Cd2MgSSe2 (Imm2, No. 44), substitutional arsenic impurity at the selenium site (As_Se), substitution level 1/10 by GGA-PBEsol => substitutional energy 2.36 eV
TaBiBa2O6 (R-3, No. 148), substitutional lead impurity at the bismuth site (Pb_Bi), substitution level 1/4 by revTPSS (remark: doubtful: it includes the strain energy of another functional's geometry) => substitutional energy 0.92 eV
Sc6As2Te3Se (P-1, No. 2), substitutional iodine impurity at the tellurium site (I_Te) (site 1 of 2), substitution level 1/9 by r2SCAN+SOC (remark: doubtful: it includes the strain energy of another functional's geometry) => substitutional energy 0.90 eV
ZnCd3Se2Te2 (Pm, No. 6), substitutional copper impurity at the cadmium site (Cu_Cd) (site 2 of 3), substitution level 1/12 by HSE06 hybrid DFT => substitutional energy 1.91 eV
IrSF (R3m, No. 160), substitutional iodine impurity at the sulfur site (I_S), substitution level 1/16 by SevenNet-l3i5+D3(BJ) (machine-learned potential) => substitutional energy 1.21 eV
2H-CuYO2 (P63/mmc, No. 194), substitutional zinc impurity at the copper site (Zn_Cu), substitution level 1/8 by HSE06 hybrid DFT => substitutional energy 1.26 eV
ZnIrTaMg (F-43m, No. 216), substitutional copper impurity at the iridium site (Cu_Ir), substitution level 1/8 by MS0 (remark: doubtful: the cell isn't fully relaxed) => substitutional energy 2.05 eV
TiSi2 (P3212, No. 153), substitutional bismuth impurity at the silicon site (Bi_Si), substitution level 1/18 by DFT-LDA (remark: doubtful: it includes the strain energy of another functional's geometry) => substitutional energy 2.05 eV